monoclinic ordered Sc0.625Ga0.375N [P2/m], In replacing Ga (site 2 of 2), 1 in every 6 substituted; DFT (LDA) (remark: doubtful: it includes the strain energy of another functional's geometry); energy of substitution: 0.93 eV